Simulation summary

Compound; Symmetry; Case; Theory; Remark; Result; experimental value
RuCo2PtAl4; Cmmm; neutral cobalt vacancy, 32-atom cell; r²SCAN; doubtful; "avg. 1NN radial relaxation around the defect (+ outward, − inward) -0.047 angstrom; maximum atomic displacement in the host lattice 0.052 angstrom"; -
Ga2Al3N4P; I-4m2; Si substituting for N (next to 4 Al), 1 in 20; PBEsol; -; energy of substitution 6.20 eV; -
AgCl; P42/mnm; (110) surface, 7.5 Å film; HISS; doubtful: the cells may differ in a second way, such as a distortion that only some of them made, so their differences needn't come from the stated change; valence band maximum below the vacuum level 7.70 eV; AgCl (Fm-3m): ionisation energy = 7.55 eV (UPS)
AuAg2Sn; I-4m2; -; r²SCAN; -; average volume per atom 18.9 Å^3/atom; -
Hg2Zn3Se5(100); Imm2; 4.1 Å film; HISS; -; calculated minimum direct band gap 2.962 eV; -
MgPtAgGa; F-43m; lithium substituting for magnesium, 1 in 8; r2SCAN+SOC; -; average DOS within approximately ±0.4 eV of the Fermi level 0.303 states/eV per atom; -
Cd5HgS2Se4; P3; antimony substituting for sulfur (next to 3 Cd and 1 Hg), 25% Sb; r2SCAN+rVV10; -; "calculated maximum bandgap in the neighbourhood of the Fermi energy 0.597 eV; calculated highest occupied to lowest unoccupied eigenvalue gap 0.000 eV"; -
BaScB2O6; R-3; -; r²SCAN; -; average DOS within approximately ±0.4 eV of the Fermi level 0.440 states/eV per atom; -
RbMgH2F; P4/mmm; neutral Mg interstitial, 40-atom cell; DD-r2SCANH; -; calculated highest occupied to lowest unoccupied eigenvalue gap 2.970 eV; -
Mo2S3Te; P2/m; neutral sulfur vacancy (site 1 of 3), 24-atom cell, from the pure elements; HSE06+D3(BJ); doubtful: it includes the strain energy of another functional's geometry; formation energy 4.17 eV; -
La2CoSi; R3m; -; LDA; -; "average DOS within approximately ±0.2 eV of the Fermi level 1.042 states/eV per atom; average Fermi velocity 2.181 10⁵ m/s"; -
RuIr3Co3; P63/m; Cu substituting for Ru, 1 in 4; r²SCAN; -; "average DOS within approximately ±0.4 eV of the Fermi level 1.014 states/eV per atom; spin polarization around the Fermi energy -3.07 %; maximum site-projected spin moment 1.988 Bohr magnetons"; -
NbAuAl(110); I4mm; 8.4 Å film; WC; -; E_vac − E_F 4.32 eV; -
Ti6Ni7Al16; Fm-3m; cobalt substituting for nickel (site 1 of 2), 1 in 7; HISS; -; average DOS within approximately ±0.4 eV of the Fermi level 0.235 states/eV per atom; -
CeAgSi2(100); Cmcm; 8.3 Å film; PBEsol; -; "average DOS within approximately ±0.2 eV of the Fermi level 1.947 states/eV per atom; spin polarization around the Fermi energy 59.46 %; maximum site-projected spin moment 0.910 Bohr magnetons"; -
NbAu; Cmme; (100) surface, 7.2 Å film; HSE06; -; calculated energy band gap 0.00 eV; -